{"formula": "ZrO2 (zirconium oxide)", "sg": "P21/c, no. 14", "case": "baddeleyite form, lattice parameters a < b < c, monoclinic angle β = 99°, under (110)[001] shear stress only", "xc": "r²SCAN", "lowest zone-center optical phonon frequency at 12.2% shear strain (negative if imaginary) [THz]": 3.55}